According to CCSD(T)//ωB97X-D3(BJ), the gas-phase ligand exchange SiH2Cl2 + Al(CH3)3 → SiHCl2CH3 + AlH(CH3)2 (remark: not checked against measurements) has an enthalpy barrier at 298 K with respect to the free reactants on the singlet potential energy surface of 67.3 kJ mol⁻¹.
According to ωB97M-V/SMD//B3LYP-D4, the Al–O bond-breaking reaction between HF2⁻ and Al(OH)2(H2O)-OSi(OH)3 (aluminum silicate in the cluster approximation) under aqueous conditions (3 added explicit waters, c(etchant) = 1 mol/L, via initial addition of the new group to the metal) (remark: this method missed its lab check; the change with temperature is unreliable; the metal has fewer neighbors than in many solids, so may react far more easily than its film; the metal may hold too few waters; ωB97M-V's barriers on metals are below measured ones; forms with a further bridge, which can be much lower, were left out) has an activation free energy at 80 °C (largest rise from the reactants or any earlier minimum) of 61.1 kJ mol⁻¹ and a log10 k (Eyring, per bond, k in s⁻¹, 80 °C, 1 M etchant) of 3.8.
According to ωB97M-V/SMD//B3LYP-D4 with no outer waters and a literature proton hydration energy, the dissociation of [MoO(O2)2(OH)]⁻ into [MoO2(O2)2]²⁻ and H⁺ in water (ligand, in any protonation state: peroxide) (remark: this method missed its lab check; the method's mean absolute error on like measurements is 4.1 log units) has a −log K_a at 25 °C of 11.0 and a standard-state reaction Gibbs free energy (25 °C) of 63.1 kJ mol⁻¹.
At the r2SCAN+rVV10 level, the etch step (*Si)3SiH + HF(g) → (*Si)2SiHF + *SiH (HF breaking the Si-Si back bond) on Si(111), with one H on each top Si atom (1.15 nm² cell) shows a zero-point vibrational energy correction to the barrier from the adsorbed state of -0.12 eV, a ZPE correction to the transition-state energy (vs. separated reactants) of -0.07 eV, a ΔZPE of adsorption before reaction of 0.04 eV and a ZPVE correction to ΔE_rxn (product relative to separated reactants) of 0.04 eV.